Computed values

Calculations on C₁₃H₁₄N₂O₂S (No. 4) with r2SCAN+rVV10 yield a mean Bader basin volume (C) of 10.7 Å³, a mean Bader basin volume (H) of 6.3 Å³, a mean Bader basin volume (O) of 19.2 Å³, a mean Bader basin volume (N) of 13.1 Å³ and a mean Bader basin volume (S) of 6.9 Å³.
Calculations on V₈Al₃ intermetallic (No. 12) with r2SCAN yield a volume of 14 Å³/atom.